- rock-salt MgSe [Fm-3m]: DFT-HSE06 theoretical minimum direct energy gap 3.52 eV [experiment: MgSe (zincblende, F-43m): band gap = 4.0 eV]
- Li3Bi5(PO4)6 [No. 146]: DFT-HSE06 theoretical minimum direct energy gap 5.34 eV, theoretical band gap in the presence of spin-orbit coupling 4.34 eV, mass density 5.25 g/cc, energy relative to competing phases 69 meV atom⁻¹
- Cu2CdSnTe2Se2 [No. 42]: DFT-HSE06 theoretical minimum direct energy gap 0.49 eV, theoretical band gap in the presence of spin-orbit coupling 0.37 eV
- HgBeS2 [No. 122]: DFT-HSE06 theoretical minimum direct energy gap 2.49 eV, theoretical band gap in the presence of spin-orbit coupling 2.49 eV